First-principles data

[DD-PBE0 on HSE06 geometries] monoclinic hafnium(IV) oxide [P21/c], Ni interstitial, charge +1, spin 1/2, about Ci symmetry: spin population summed over all Hf atoms = -0.02 electrons, spin population summed over all Ni atoms = 0.89 electrons, spin population summed over all O atoms = 0.13 electrons